crystal	symmetry	method	enthalpy of formation [eV per atom]
rhombohedral Cu7Ca4P5	R3m	r2SCAN meta-GGA	-0.76